ZnAuLaAs2 [P3m1], neutral V_{Zn} center, 45-atom cell, chemical potentials of the pure elements | r²SCAN+SOC (remark: doubtful: it includes the strain energy of another functional's geometry) | defect formation energy 0.77 eV